chlorinated rutile TiO2(110), with 2.6 terminal Cl and 2.6 bridging Cl per nm², surface Ti atom (bonded to 5 O, and to O of the adsorbate; 2.6 Å below the adsorbate-free surface's top heavy atom) beside intact adsorbed MeOH, coverage 0.87 per nm² by PBEsol ΔSCF on r2SCAN+rVV10 geometries (remark: its lab check passed, but had no case like this; the substrate's Ti line converged slowly; less sure, as electrons probably drifted into a level that the hole pulls down; less sure for a transition metal in a compound) => Ti 2p3/2 CLS relative to the substrate component 0.11 eV
pristine (001) facet of C54-type TiSi2, surface Ti atom (bonded to 6 Si, and to N, O and C of the adsorbate; level with the adsorbate-free surface's top heavy atom) beside reacted Co(CO)3(NO) (split into C3CoO3 (on Si and Ti), N (on Si and Ti) and O (on Si and Ti)), adsorbed at a surface density of 0.64 × 10¹⁴ per cm² by r2SCAN ΔSCF on r2SCAN+rVV10 geometries (remark: its lab check passed, but had no case like this; the thin slab distorts; the surface is metastable, as it has a lower form; other products may be lower) => Ti 2p3/2 CLS relative to the substrate component 0.72 eV, Ti 2p3/2 BE shift from the substrate line (initial-state part only) 1.04 eV, final-state contribution to the Ti 2p3/2 core-level shift relative to the substrate peak -0.32 eV
clean TiN(100) slab, surface Ti atom (bonded to 5 N, and to O of the adsorbate; 0.1 Å above the adsorbate-free surface's top heavy atom) beside reacted SOCl2 (split into OS (on Ti) and 2 × Cl (on Ti)), adsorbed at a surface density of 0.86 × 10¹⁴ per cm² by PBEsol ΔSCF on r2SCAN+rVV10 geometries (remark: its lab check passed, but had no case like this; other products may be lower) => Ti 2p3/2 CLS relative to the substrate component 0.50 eV